Relaxed structures from a DFT study of the aqueous cleavage of the W-O bond of WO2(OH)-OWO2OH (a cluster model of WO3) by F⁻; 1 further explicit water

They can include metastable forms and fragments. Learned potentials proposed many of the starting structures.

The reactants' complex (1 F, 4 H, 8 O and 2 W atoms, charge -1, singlet), relaxed in B3LYP-D4 in a continuum of water:
15
pbc="F F F"
O -0.747 2.089 -2.878
W -0.641 0.427 -2.325
O -0.851 -0.638 -3.703
O -1.947 0.131 -1.166
O 1.077 0.109 -1.5
W 1.878 0.024 0.192
O 3.595 0.173 0.027
O 1.514 -1.591 1.052
O 1.295 1.342 1.162
F -0.807 -1.629 2.26
O -1.493 0.501 1.458
H 0.653 -1.681 1.552
H -1.713 0.396 0.491
H -1.144 -0.679 1.909
H -0.668 1.028 1.468

The products' complex (1 F, 4 H, 8 O and 2 W atoms, charge -1, singlet), relaxed in B3LYP-D4 in a continuum of water:
15
pbc="F F F"
O 1.023 -1.804 3.516
W 0.513 -1.037 2.024
O 1.025 0.659 1.995
O -1.38 -1.133 1.876
O 1.266 -1.846 0.63
W -0.793 0.461 -1.796
O -1.733 -0.228 -3.082
O -1.844 0.397 -0.419
O 0.539 -0.832 -1.659
F -0.613 2.176 -2.633
O 0.601 1.706 -0.435
H -1.734 -0.637 1.101
H 0.874 -1.193 -0.772
H 0.804 1.334 0.47
H 1.45 1.978 -0.818

An intermediate (1 F, 4 H, 8 O and 2 W atoms, charge -1, singlet), relaxed in B3LYP-D4 in a continuum of water:
15
pbc="F F F"
O -1.391 2.804 -1.083
W -0.419 1.47 -1.689
O 0.575 2.052 -3.019
O -1.5 0.197 -2.29
O 0.693 0.768 -0.316
W 1.189 0.576 1.514
O 2.909 0.57 1.335
O 0.74 2.135 2.107
O -0.143 -1.077 1.287
F 1.157 -0.318 3.235
O -1.17 -2.061 -0.812
H -1.324 -1.295 -1.422
H -0.239 -1.713 2.015
H -0.537 -1.471 0.414
H -0.54 -2.636 -1.275

An intermediate (1 F, 4 H, 8 O and 2 W atoms, charge -1, singlet), relaxed in B3LYP-D4 in a continuum of water:
15
pbc="F F F"
O -1.943 0.685 -1.463
W -0.305 1.251 -1.84
O -0.367 2.893 -2.474
O 0.414 0.184 -3.043
O 0.677 1.179 -0.213
W 0.893 0.136 1.386
O 2.613 -0.066 1.369
O 0.633 1.367 2.574
O -1.387 -0.158 1.117
F 0.46 -1.393 2.48
O 0.795 -1.648 -0.15
H 1.099 -1.422 -1.047
H -1.757 0.064 0.226
H -1.737 -1.033 1.352
H -0.087 -2.039 -0.273

The reactants' complex (1 F, 4 H, 8 O and 2 W atoms, charge -1, singlet), relaxed in B3LYP-D4 in a continuum of water:
15
pbc="F F F"
O -1.335 2.548 -1.891
W -1.009 0.97 -1.253
O -0.912 0.069 -2.936
O -2.422 0.565 -0.339
O 0.469 1.387 -0.127
W 1.586 0.787 1.293
O 2.771 -0.34 0.667
O 0.613 -0.031 2.557
O 2.425 2.143 2.016
F -0.792 -1.881 1.929
O -0.349 -1.245 -0.689
H -0.893 -0.903 -2.9
H 0.596 -1.438 -0.807
H -0.189 -1.114 2.247
H -0.56 -1.517 0.233
